First-principles data

gaseous MnI(CO)5⁺ (doublet, cation of: pentacarbonyliodomanganese) was studied in ωB97X-D3(BJ), where its Hirshfeld charge on Mn equals 0.03 e, its Hirshfeld charge on I equals 0.10 e, its Hirshfeld q<sub>min</sub>(CO ligand) equals 0.17 e, its highest q<sub>Hirshfeld</sub> among the carbonyl ligands equals 0.21 e, its Hirshfeld spin population on the Mn atom equals 0.76 and its Hirshfeld spin population on the I atom equals 0.28.
A Ga atom (neighbours O at 1.86, 1.88, 1.96 and 2.00 Å; H at 1.78 Å; nearest metal Ga at 3.00 Å; 1.78 Å from the defect) at an O vacancy holding one H (charge 0; as H on metal; the missing O was bonded to 3 Ga; nearest metals Ga at 1.6 Å, Ga at 1.8 Å, Ga at 2.0 Å, Ga at 3.5 Å and Ga at 3.5 Å) in amorphous oxide of Ga and Zn in the atomic ratio 5:1 was studied in r2SCAN (remark: not checked against measurements; a learned potential made the glass; the structure isn't a minimum in HSE06; this method's Ga and In couplings were 30 to 70% too small in two measured radicals; the isotropic part lacks core polarization; this form is never the stable one in HSE06), where its ⁶⁹Ga isotropic HFC constant equals 328 MHz, its ⁶⁹Ga hyperfine tensor eigenvalue closest to zero equals 309 MHz, its principal ⁶⁹Ga HFCC (middle in magnitude) equals 311 MHz and its largest-magnitude ⁶⁹Ga A-tensor principal component equals 365 MHz.
An O atom (bonded to 3 In and 1 Zn; 3.14 Å from the defect) at interstitial H (charge -1; as a hydroxyl; nearest metals Zn at 2.4 Å, Ga at 2.5 Å, In at 2.5 Å, In at 3.0 Å and Ga at 3.2 Å) in amorphous oxide with a metal composition of In:Ga:Zn = 2:2:1 was studied in LAK on r2SCAN geometries (remark: such values missed their lab check; a learned potential made the glass; it may ionize in a larger cell; metals trap two of the electrons, and in HSE06 such forms are almost never as stable as charge +1), where its nuclear quadrupole coupling constant C_Q of ¹⁷O equals 1.10 MHz.
Within transition-state theory on optB88-vdW//r2SCAN+rVV10, bis(cyclopentadienyl)dihydridomolybdenum adsorbed on a full inhibitor layer of bis(dimethylamino)dimethylsilane (bound by SiMe2(NMe2)2 + H* → SiC4H12N* + C2H7N; 1.8 per nm²), less one molecule per cell, on OH-terminated amorphous Al<sub>2</sub>O<sub>3</sub> (7.2 OH nm⁻²) (at a gas pressure of 10 Pa, in a 1.11 nm² simulation cell) (remark: not checked against measurements; one patch of a glass that a learned potential made; the slab has a lower form; with estimated vibrations) is found to have a log10 of the fractional coverage of physisorbed or chemisorbed intact molecules in equilibrium with the gas at 250 °C, not counting reactions of -1.5.
Within PBEsol, 2D NbOBr<sub>2</sub> (monolayer, NbOI<sub>2</sub> prototype) (at -2% strain along the metal-oxygen chain axis with the other axis held, in a form with no polar shift, on the polar form's lattice) (remark: not checked against measurements; it has no polar well) is found to have a total energy with respect to the polar structure of 0.0 meV per 8-atom cell.
host Hf-O bond close to the interface of an amorphous HfO<sub>2</sub> film on amorphous In<sub>2</sub>O<sub>3</sub> (2.0 Å into the amorphous HfO2 from interface 1, total charge 0, reaction: among the atoms of Hf-O + HF, a step that breaks In-O, In-O, In-O, In-O, In-O, Hf-O, Hf-O, Hf-F, Hf-O, Hf-O and Hf-F and forms In-O, In-O, In-O, In-O, Hf-O, Hf-O, Hf-F, Hf-F, Hf-O and Hf-O) was studied in HISS (remark: one path at one site in one model; may include a change elsewhere in the stack; not checked against measurements), where its reaction energy equals 0.67 eV.
O2 on Se's site in free-standing monolayer 1T-ZrSe2 was studied in dielectric-dependent range-separated hybrid r2SCAN (remark: the defect holds the carrier little better than the perfect sheet does; the same atoms are lower as another defect; such values missed their lab check), where its (2+/0) transition level above the valence band equals -0.21 eV, its (2+/0) transition level below the conduction band equals 2.03 eV and its ε(+2/0) vs. vacuum equals -6.70 eV.
Within r2SCAN, the 11 O atoms (those within 4 Å of the defect) at an O vacancy holding one H (charge -1; as H on metal; the missing O was bonded to 1 In, 1 Ga and 1 Zn; nearest metals Zn at 1.8 Å, In at 2.4 Å, Ga at 2.8 Å, In at 2.9 Å and Zn at 3.0 Å) in amorphous InGaZnO4 of low density (5.53 g/cm³) (remark: not checked against measurements; a learned potential made the glass; metals trap two of the electrons, and in HSE06 such forms are almost never as stable as charge +1; includes a lasting rearrangement of the glass; without the cell's charged background, about 0.2 eV higher per unit of positive charge) is found to have an average O 1s XPS binding-energy shift (initial-state approximation, referenced to the same atoms without the defect) of -0.01 eV.
The reaction Si-O + NH3 → Si-NH2 + H-O of one molecule with one Si-O bond in fluorosilicate glass (SiOF) with 7% F (modelled as Si36F8O68) (at one 1.62 Å bond picked as typical, with the attacked Si bonded to 4 O, and the leaving O to 2 Si at an angle of 150° to the bond) was studied in PBE0-D3(BJ) on r2SCAN+rVV10 geometries (remark: the same calculation in r2SCAN+rVV10 missed its lab check on reaction energies; the glass is a bond-switching model), where its overall reaction energy from the free gas molecule and guest-free glass to the product (negative if downhill) equals 0.75 eV.
a 5-layer stack of GaS in AbbA BccB AbbA BccB AbbA stacking (anion positions in capital letters, lowest atomic plane first) was studied in r2SCAN+rVV10 (remark: not checked against measurements), where its atom-averaged electrostatic potential of layer 5 minus that of layer 4 (counting from the bottom) equals 4.3 mV and its interlayer electron transfer from layer 4 up to layer 5 equals -0.49 ×10¹² cm⁻².
Within r2SCAN+rVV10//rev-vdW-DF2, the reaction Ru(EtCp)(dmpd)* → Ru(cyclo[C(CHCH3)CHCHCHCH])(dmpd)* + H* on Ru(0001) precovered with 1.3 (EtCp) per nm² (1.59 nm² cell, dmpd: 2,4-dimethylpentadienyl) (remark: the same calculation in rev-vdW-DF2 missed its lab check on clean surfaces' barriers) is found to have an intrinsic activation energy of the surface step, from the adsorbed reactant of 0.45 eV and a transition-state destabilization relative to the clean surface, both energies referenced to the gas (positive = less stable) of 0.53 eV.
Within CCSD(T)//PBE0-D3(BJ), the gas-phase reaction Zr(CF3)(NMe2)3 → Zr(CF3)(NMe2)2 + NMe2 (remark: not checked against measurements; a species has a lower, rearranged form) is found to have a bond dissociation energy at 298 K (as an enthalpy) of 391.2 kJ mol⁻¹.